Within HSE06, the (21-30) face of Na3Ca3InP4 (P6_3mc) (outermost layer Na (out of NaCa), subsurface Ca, Na (out of NaInP), P, P, NaCa, P, InP (out of NaInP), Ca (out of NaCa) and NaCa, from the bulk band edges) is found to have an electron affinity χ of 1.2 eV. Within r²SCAN, the (001) surface of Ba4Mg(CN2)4F2 (P21/c) (ending in N (out of BaN2) over C, BaN and MgF2, from the bulk band edges) is found to have an electron affinity χ of 0.8 eV. The (11-1) face of Ag2Al2Te3S (C2) (outermost layer AlTe, subsurface Te, from the bulk band edges) was studied in HSE06, where its electron affinity χ equals 3.7 eV. The (100) face of Ba2ZnSe3 (Pnma) (outermost layer Ba, subsurface Se, half a plane of Ba, Se, Zn and Se, from the bulk band edges) was studied in HSE06, where its electron affinity χ equals 0.7 eV.